We ran DFT-PBEsol on BaMgAsO4F (C2/c) and found that its calculated band gap E_g is 3.75 eV.
When MoTi2C2 (P-6m2, #187) is calculated with DFT-HSE06, the calculated band gap E_g is 0.00 eV.